First-principles data

| crystal | space group | system | method | result |
|---|---|---|---|---|
| NiAs-type SnPt | - | substitutional Si impurity at the Sn site (SiSn), 1 in 24 | PBEsol | density of states within about 0.4 eV of the Fermi level 0.336 states/eV per atom |
| rhombohedral InZn₂Sr | R3m, no. 160 | neutral B in an interstitial position (Bᵢ), 32-atom cell | HSE06 | density of states within about 0.4 eV of the Fermi level 0.395 states/eV per atom |
| ZrRhCuSi2 | I-4m2 | Ag substituting for Cu, 1 in 5 | SOGGA11 | density of states within about 0.4 eV of the Fermi level 0.527 states/eV per atom |
| layered perovskite RuSr₂O₄ | - | substitutional K impurity at the Sr site (KSr), 1 in 10 | HSE06 | density of states within about 0.4 eV of the Fermi level 0.355 states/eV per atom |
| triclinic ZnAgIrLa₂ | P1̄, no. 2 | neutral Ag-on-Ir antisite (AgIr), 30-atom cell | HSE12 | density of states within about 0.4 eV of the Fermi level 0.535 states/eV per atom |
| TlSe-type In₀.₅Ga₀.₅Se | - | substitutional Hg impurity at the Ga site (HgGa), 1 in 8 | MN12-SX | density of states within about 0.4 eV of the Fermi level 0.166 states/eV per atom |
| orthorhombic ZnRu₄Ni₂Hf | Amm2, no. 38 | - | r2SCAN | density of states within about 0.4 eV of the Fermi level 0.906 states/eV per atom; shear modulus (Hill average) 75.87 GPa; Young's modulus (Hill average) 204.1 GPa; energy of mixing from HfNi6Zn and HfRu6Zn in the P-6m2 structure -1.003 meV/atom; Poisson's ratio (Hill average) 0.345; longitudinal speed of sound in a polycrystal 5.251 km/s |
| hexagonal ZrSc₃ | P6̄m2, no. 187 | substitutional Hf impurity at the Zr site (HfZr), 1 in 9 | LDA | density of states within about 0.4 eV of the Fermi level 1.645 states/eV per atom |